monoclinic hafnium oxide in P2$_{1}$/c, Sn substitutional on Hf, direction-averaged, defect charge -2, carrier-phonon scattering not included; PBEsol (partly with r2SCAN force constants) + T-matrix and Boltzmann transport (remark: the same calculation in r2SCAN missed its lab check on dopants that give free carriers; the defect's scattering is probably a little low; the host's anharmonic force constants fit less well than usual); lattice thermal conductivity at 300 K (1e17 defects/cm³): 13.1 W/(m K); lattice thermal conductivity at 300 K (1e18 defects/cm³): 13.1 W/(m K); lattice thermal conductivity at 300 K (1e19 defects/cm³): 12.9 W/(m K); lattice thermal conductivity at 300 K (1e20 defects/cm³): 11.0 W/(m K); lattice thermal conductivity at 300 K (1e21 defects/cm³): 5.95 W/(m K)
zinc-blende BP in F-43m, C on P's site, charge -1, no free-carrier scattering; r2SCAN + T-matrix and Boltzmann transport (remark: this method missed its lab check on dopants that give free carriers); lattice thermal conductivity at 300 K (1e17 defects/cm³): 473 W/(m K); lattice thermal conductivity at 300 K (1e18 defects/cm³): 471 W/(m K); lattice thermal conductivity at 300 K (1e19 defects/cm³): 456 W/(m K); lattice thermal conductivity at 300 K (1e20 defects/cm³): 365 W/(m K); lattice thermal conductivity at 300 K (1e21 defects/cm³): 184 W/(m K)
c-silicon, substitutional Er atom, off-centre Er configuration with q = -1, phonon–electron scattering omitted; HSE06 (partly with r2SCAN force constants) + T-matrix and Boltzmann transport (remark: the same calculation in r2SCAN missed its lab check on dopants that give free carriers; from a small supercell, whose images affect the defect strongly; rough, as an atom is too loosely held to be harmonic); lattice thermal conductivity at 300 K (1e17 defects/cm³): 166 W/(m K); lattice thermal conductivity at 300 K (1e18 defects/cm³): 148 W/(m K); lattice thermal conductivity at 300 K (1e19 defects/cm³): 100 W/(m K); lattice thermal conductivity at 300 K (1e20 defects/cm³): 36.6 W/(m K)
wurtzite GaN in P63mc, Gd on Ga's site, neutral, averaged over directions; PBEsol (partly with r2SCAN force constants) + T-matrix and Boltzmann transport (remark: the same calculation in r2SCAN missed its lab check; from a small supercell, whose images affect the defect strongly); lattice thermal conductivity at 300 K (1e17 defects/cm³): 223 W/(m K); lattice thermal conductivity at 300 K (1e18 defects/cm³): 215 W/(m K); lattice thermal conductivity at 300 K (1e19 defects/cm³): 176 W/(m K); lattice thermal conductivity at 300 K (1e20 defects/cm³): 92.9 W/(m K); lattice thermal conductivity at 300 K (1e21 defects/cm³): 29.7 W/(m K)
beta-Si3N4 in P63/m, P on Si's site, charge +1, no free-carrier scattering, averaged over directions; PBEsol (partly with r2SCAN force constants) + T-matrix and Boltzmann transport (remark: the same calculation in r2SCAN missed its lab check on dopants that give free carriers; the defect's scattering is probably a little low; this method makes the pure crystal's conductivity far too high); lattice thermal conductivity at 300 K (1e17 defects/cm³): 163 W/(m K); lattice thermal conductivity at 300 K (1e18 defects/cm³): 163 W/(m K); lattice thermal conductivity at 300 K (1e19 defects/cm³): 161 W/(m K); lattice thermal conductivity at 300 K (1e20 defects/cm³): 150 W/(m K); lattice thermal conductivity at 300 K (1e21 defects/cm³): 102 W/(m K)
beta-silicon carbide, Li substitutional on Si, neutral defect with 3 unpaired electrons, concentration 1 × 10²⁰ cm⁻³; HSE06 (partly with r2SCAN force constants) + T-matrix and Boltzmann transport (remark: the same calculation in r2SCAN missed its lab check; leaves out scattering by the defect's spin or reorientation; may not be converged in the phonon mesh; the change in the bonds probably reaches beyond the atoms calculated; from a small supercell, whose images affect the defect strongly); lattice thermal conductivity at 300 K (with only the defect's mass change): 433 W/(m K); lattice thermal conductivity at 300 K (with only the defect's force-constant change): 217 W/(m K)
bixbyite In2O3 in Ia-3, Au on In's site, S6-symmetric In site, charge +2, no free-carrier scattering, 1e20 defects/cm³; HSE06 (partly with r2SCAN force constants) + T-matrix and Boltzmann transport (remark: the same calculation in r2SCAN missed its lab check on dopants that give free carriers; the defect's scattering is probably a little low); lattice thermal conductivity at 300 K (free paths limited by boundaries to 20 nm): 3.54 W/(m K); lattice thermal conductivity at 300 K (free paths limited by boundaries to 100 nm): 5.73 W/(m K); lattice thermal conductivity at 300 K (free paths limited by boundaries to 1000 nm): 9.42 W/(m K)
sapphire (alumina), La substitutional on Al, 1 x 10^20 uncharged defects per cm³, lanthanum relaxed away from the ideal site, mean over crystal directions; HSE06 (partly with r2SCAN force constants) + T-matrix and Boltzmann transport (remark: the same calculation in r2SCAN missed its lab check; may not be converged in the phonon mesh); lattice thermal conductivity at 300 K (free paths limited by boundaries to 20 nm): 10.0 W/(m K); lattice thermal conductivity at 300 K (free paths limited by boundaries to 100 nm): 14.9 W/(m K); lattice thermal conductivity at 300 K (free paths limited by boundaries to 1000 nm): 20.7 W/(m K)
zinc blende boron nitride, Ta substitutional on B, defect charge +2, concentration 1e20 cm⁻³, carrier-phonon scattering not included; PBEsol (partly with r2SCAN force constants) + T-matrix and Boltzmann transport (remark: the same calculation in r2SCAN missed its lab check on dopants that give free carriers; the defect's scattering is probably a little low; from a small supercell, whose images affect the defect strongly); lattice thermal conductivity at 300 K (with only the defect's force-constant change): 320 W/(m K)
magnesium oxide (MgO) in Fm-3m, Y substitutional on Mg, +1 charge state, excluding phonon scattering by free carriers; HSE06 (partly with r2SCAN force constants) + T-matrix and Boltzmann transport (remark: the same calculation in r2SCAN missed its lab check on dopants that give free carriers; the defect's scattering is probably a little low); lattice thermal conductivity at 300 K (1e17 defects/cm³): 54.8 W/(m K); lattice thermal conductivity at 300 K (1e18 defects/cm³): 54.6 W/(m K); lattice thermal conductivity at 300 K (1e19 defects/cm³): 52.2 W/(m K); lattice thermal conductivity at 300 K (1e20 defects/cm³): 40.3 W/(m K); lattice thermal conductivity at 300 K (1e21 defects/cm³): 19.9 W/(m K)
wurtzite aluminum nitride, Sb substitutional on Al, defect charge -2, conc. 1E20 cm-3, w/o free-carrier scattering, directional avg.; PBEsol (partly with r2SCAN force constants) + T-matrix and Boltzmann transport (remark: the same calculation in r2SCAN missed its lab check on dopants that give free carriers; from a small supercell, whose images affect the defect strongly); lattice thermal conductivity at 300 K (with only the defect's mass change): 128 W/(m K)
diamond (carbon), substitutional Cd atom, defect charge -2, concentration 1e20 cm⁻³, carrier-phonon scattering not included; PBEsol (partly with r2SCAN force constants) + T-matrix and Boltzmann transport (remark: the same calculation in r2SCAN missed its lab check on dopants that give free carriers; from a small supercell, whose images affect the defect strongly); lattice thermal conductivity at 300 K (free paths limited by boundaries to 20 nm): 62.5 W/(m K); lattice thermal conductivity at 300 K (free paths limited by boundaries to 100 nm): 164 W/(m K); lattice thermal conductivity at 300 K (free paths limited by boundaries to 1000 nm): 293 W/(m K)
indium gallium zinc oxide (ZnInGaO$_{4}$) in R3m, Si substitutional on Ga, ordered cell, q = +1, no phonon-electron scattering, n$_{def}$ = 1e20 cm⁻³, isotropic average; PBEsol (partly with r2SCAN force constants) + T-matrix and Boltzmann transport (remark: the same calculation in r2SCAN missed its lab check on dopants that give free carriers; the defect's scattering is probably a little low; the real, disordered material conducts heat much less well); lattice thermal conductivity at 300 K (with only the defect's force-constant change): 22.3 W/(m K)
cubic gallium antimonide, Al substitutional on Ga, neutral charge state; r2SCAN + T-matrix and Boltzmann transport (remark: this method missed its lab check); lattice thermal conductivity at 300 K (1e17 defects/cm³): 36.2 W/(m K); lattice thermal conductivity at 300 K (1e18 defects/cm³): 36.2 W/(m K); lattice thermal conductivity at 300 K (1e19 defects/cm³): 35.8 W/(m K); lattice thermal conductivity at 300 K (1e20 defects/cm³): 32.5 W/(m K); lattice thermal conductivity at 300 K (1e21 defects/cm³): 20.1 W/(m K)
cubic boron arsenide, arsenic vacancies, defect charge +1, concentration 1e20 cm⁻³, carrier-phonon scattering not included; PBEsol (partly with r2SCAN force constants) + T-matrix and Boltzmann transport (remark: the same calculation in r2SCAN missed its lab check on dopants that give free carriers; from a small supercell, whose images affect the defect strongly; a lower structure may have been missed; this charge state may not be the stable one); lattice thermal conductivity at 300 K (free paths limited by boundaries to 20 nm): 14.9 W/(m K); lattice thermal conductivity at 300 K (free paths limited by boundaries to 100 nm): 30.1 W/(m K); lattice thermal conductivity at 300 K (free paths limited by boundaries to 1000 nm): 48.0 W/(m K)
zinc blende gallium arsenide in F-43m, Li substitutional on Ga, defect charge -2, concentration 1e20 cm⁻³, carrier-phonon scattering not included; HSE06 (partly with r2SCAN force constants) + T-matrix and Boltzmann transport (remark: the same calculation in r2SCAN missed its lab check on dopants that give free carriers; the defect's scattering is probably a little low; the change in the bonds probably reaches beyond the atoms calculated; from a small supercell, whose images affect the defect strongly); lattice thermal conductivity at 300 K (free paths limited by boundaries to 20 nm): 5.62 W/(m K); lattice thermal conductivity at 300 K (free paths limited by boundaries to 100 nm): 10.5 W/(m K); lattice thermal conductivity at 300 K (free paths limited by boundaries to 1000 nm): 17.6 W/(m K)